DFT results

Ta2AsP (Imm2)
functional: PET-MAD-S 1.6 (machine-learned potential)
min. optical phonon freq. at Γ (imag. as negative): 121.5 1/cm

GaIn₄PAs₄ (No. 44)
functional: PBEsol
min. optical phonon freq. at Γ (imag. as negative): 43.50 1/cm